crystal  system  functional  remark  result
m-ZrO2  Y–Y defect pair (Y_Zr–Y_Zr), charge -1, spin 1/2, about C1 symmetry, nucleus: Zr with 7 O at 2.06 to 2.24 Å, 2.12 Å from the atom with the most spin  HSE  this charge is never the stable one; the isotropic part lacks core polarization  axial ⁹¹Zr hyperfine coupling b (A∥ = a + 2b) 0.60 MHz
gas-phase abstraction Mo(PhMe)2 + H → Mo(cyclo[C(CH2)CHCHCHCHCH])(PhMe) + H2  -  ωB97M-V//ωB97X-D3(BJ)  this method missed its lab check on activation energies  activation enthalpy at 298 K (from separated reactants, doublet path) 32.1 kJ/mol